Simulation summary

| crystal | system | functional | remark | result |
|---|---|---|---|---|
| amorphous Al2O3 with 7.2 OH per nm² | Cl atom (bonded to Zr, and to Al of the surface) of intact adsorbed ZrCl4, coverage 0.90 per nm² | r2SCAN ΔSCF on r2SCAN+rVV10 geometries | not checked against measurements; one small patch, and a learned potential made the glass; the surface is metastable, as it has a lower form; a bond of the surface opens | Cl 2p3/2 BE shift (reference: Cl attached to Zr in ZrCl4 vapor) -2.35 eV; Cl 2p3/2 binding-energy shift excluding final-state relaxation, relative to Cl bound to Zr in gaseous ZrCl4 -1.60 eV; screening term in ΔE_B(Cl 2p3/2) relative to Zr-bound Cl in ZrCl4(g) -0.75 eV |
| clean RuAl(110) surface | Cl atom (bonded to P; one of 2 alike) of intact adsorbed PCl3, adsorbed at a surface density of 1.00 × 10¹⁴ per cm² | PBEsol ΔSCF on r2SCAN+rVV10 geometries | not checked against measurements; at best metastable, as a reacted form is lower | chemical shift of the chlorine 2p3/2 binding energy relative to chlorine bonded to phosphorus in PCl3 vapour, corrected by adding the work function of the adsorbate-free surface -2.68 eV |
| Ru(0001)-p(2×2)-O (θ = 1/4, hcp sites) | Cl atom (bonded to Ta, and to 2 Ru of the surface) of intact adsorbed TaCl5, adsorbed at a surface density of 0.99 × 10¹⁴ per cm² | r2SCAN ΔSCF on r2SCAN+rVV10 geometries | not checked against measurements | ΔE_B(Cl 2p3/2) vs. TaCl5(g) (Cl bound to Ta, 2.27 Å from its heavy neighbor) after adding the work function Φ of the adsorbate-free surface -2.21 eV; initial-state part of the Cl 2p3/2 shift (relative to Cl bonded to Ta in gaseous TaCl5, 2.27 Å from its heavy neighbour, after adding the adsorbate-free surface's work function) 0.49 eV; final-state (screening) part of the Cl 2p3/2 shift (relative to Cl bonded to Ta in gaseous TaCl5, 2.27 Å from its heavy neighbour, after adding the adsorbate-free surface's work function) -2.70 eV |
| pristine Ir(111) | Cl atom (bonded to Al, and to Ir of the surface) of intact adsorbed AlMeCl2, adsorbed at a surface density of 0.98 × 10¹⁴ per cm² | RPBE ΔSCF on r2SCAN+rVV10 geometries | not checked against measurements | core-level Cl 2p3/2 binding-energy shift (relative to Cl bonded to Al in gaseous AlMeCl2, after adding the adsorbate-free surface's work function) -1.90 eV |